First-principles data

Crystal, System, Functional, Remark, Result
"Ru (0001), bare", "reaction MoOF4 → MoOF3* + F*, in-plane cell area 1.01 nm², pressure of the gas 10 Pa", transition-state theory on rev-vdW-DF2//r2SCAN+rVV10, this method missed its lab check on sticking probabilities; a higher saddle may lie on the way, log10 of the reverse rate constant in s⁻¹ (250 °C) 9.0
third transition state in the aqueous cleavage of the Ge-N bond of Ge(OH)3-NHGeH3 (a cluster model of germanium oxynitride) by HF2⁻, "3 further explicit waters, etchant at 1 mol/L, associative path; at this point: Ge-N breaks", B3LYP-D4/C-PCM, -, Ge-N distance (bond to the leaving group) 2.866 Å; magnitude of the imaginary frequency 141 cm-1